Computed values

Within r²SCAN+rVV10, an inhibitor layer of tris(dimethylamino)(methyl)silane (bound by SiMe(NMe2)3 → SiC5H15N2* + C2H6N*) on clean (110) facet of Mo (1.54 nm² cell, 0.7 molecules per nm²) is found to have a work function of 3.45 eV.

the reaction of adsorbed Zn(C₂H₅) with adsorbed H to form adsorbed Zn and adsorbed C₂H₆ on Ir(111) was studied in rev-vdW-DF2 (remark: this method puts whole depositions too far uphill), where its reaction energy (each species adsorbed separately) equals -0.07 eV.

The band of the symmetric Hf-N stretch of N bonded to two C and Hf (mixed with the rock of CH3 bonded to N; one mode per cell) at the reacting site after the step Si-H* + Hf(NMe2)4 → Si-Hf(NMe2)3* + HNMe2 on Si0.5Ge0.5(100)-(2×1), with one H on each dimer atom (1.2 nm² cell) was studied in r²SCAN+rVV10 (remark: not checked against measurements; this method's intensities are noisy on Si and Ge, and weak ones by twofold or more; one random arrangement of the alloy; the product may have lower forms), where its infrared intensity (per cell, field normal to the surface) equals 2.9 km/mol.

hydroxylated monoclinic HfO₂(1̄11) with 2.3 × 10¹⁴ terminal and 2.3 × 10¹⁴ bridging OH cm⁻², after adsorbing 0.8 × 10¹⁴ HCl cm⁻² (1.31 nm² cell) was studied in HSE06//r²SCAN+rVV10, where its highest occupied level of the slab (relative to vacuum) equals -7.54 eV and its lowest unoccupied level of the slab (relative to vacuum) equals -2.00 eV.

Within HSE06 (partly with r²SCAN force constants) + T-matrix and Boltzmann transport, oxygen vacancies in indium gallium zinc oxide (space group R3m, no. 160) (ordered model, (1 Zn + 3 In)-coordinated O site, neutral, 1e20 defects/cm³) (remark: the same calculation in r2SCAN missed its lab check; the real, disordered material conducts heat much less well; a lower structure may have been missed; this charge state may not be the stable one) is found to have a lattice thermal conductivity at 300 K (perpendicular to c) of 19.6 W/(m K) and a lattice thermal conductivity at 300 K (along c) of 14.0 W/(m K).

Within HSE06-D3(BJ)//r²SCAN+rVV10, the etch step (*Si)(*SiH)SiF2 + HF(g) → (*SiH)SiF3 + *SiH (HF breaking the Si-Si back bond; once the site has reacted with 1 HF) on hydrogen-terminated silicon (110) with one Si-H bond per top-layer atom (1.25 nm² cell) (remark: its k-points omit Γ, so the gap may be too wide) is found to have a theoretical gap of the thin slab with its surface states (before the step) of 2.49 eV, a highest occupied level of the slab (before the step, relative to vacuum) of -5.75 eV, a lowest unoccupied level of the slab (before the step, relative to vacuum) of -3.26 eV, a theoretical gap of the thin slab with its surface states (at the transition state) of 2.37 eV and a theoretical gap of the thin slab with its surface states (with the products adsorbed) of 2.55 eV.

w-AlN with mutually compensating cation and nitrogen vacancies (4.17% and 4.17% of the respective sublattices) (stress-free, Al46N46 cell, uniform polarization reversal through the layered hexagonal structure) was studied in DFT (PBEsol) (remark: not checked against measurements), where its switching barrier equals 117.4 meV per formula unit and its energy of the reversed state relative to the start, with the dopants left in place equals -0.1 meV per formula unit.

The reaction HBr(g) → HBr(surface, split or whole) on initially bare α-quartz SiO2(0001), closed by siloxane bridges, after adsorbing 1.4 HBr per nm² (1.44 nm² cell) was studied in rev-vdW-DF2//r²SCAN+rVV10 (remark: not checked against measurements; a rebuilt layer, which a real surface needn't reach), where its mean reaction energy (from zero up to this coverage) equals -0.76 eV and its mean reaction energy (from 0.7 per nm² up to this coverage) equals -0.75 eV.

the solution reaction H₂O + Ge(OH)₃(OGeF₂(OH)) → GeF₂(OH)₂ + Ge(OH)₄ (solvent: water) (undissociated molecules at 1 mol/L in pure water, no explicit solvent) was studied in DLPNO-CCSD(T)/CBS//B3LYP-D4 plus ωB97M-V/SMD solvation (remark: checked against only a few measurements), where its Gibbs energy of reaction at 25 °C equals -6.0 kJ/mol.

The reaction Si-C + HCl → Si-Cl + H-C of one molecule with one Si-C bond in amorphous SiCN:H with a hydrogen content of 39 at.% (simulation cell Si₃₆N₂₂C₂₈H₅₄) (at one 1.85 Å bond picked as typical, with the attacked Si bonded to 1 H, 1 N and 2 C, and the leaving C to 1 H and 3 Si at angles of 106°, 110° and 116° to the bond) was studied in r²SCAN on r²SCAN+rVV10 geometries (remark: barely checked against measurements; the glass is a bond-switching model; probably about 0.2 eV too low, to judge by coupled cluster on molecules; the highest of 2 saddles), where its transition-state energy (relative to the free gas and the empty glass) equals 2.35 eV and its activation barrier (from the molecule's lowest state beside the bond) equals 2.30 eV.

the BFBr + F channel of gas-phase BF₂Br dissociation was studied in ωB97M-V//ωB97X-D3(BJ) (remark: not checked against measurements), where its bond dissociation energy at 0 K equals 7.23 eV.

Within PBEsol on r²SCAN geometries, a recoiling O atom in Al2O3 (corundum structure, bonded to 4 Al, 190-atom cell at 0 K, kicked about 3° off the line of one of its bonds, towards that neighbour, 3° from pointing at a bonded neighbour, 120° from the c axis, on a line that passes 0.1 Å from the Al atom 1.9 Å ahead, one trajectory after a recoil of 42.8 eV) (remark: not checked against measurements) is found to have a potential energy over the perfect crystal's (at the trajectory's highest frame) of 29.66 eV.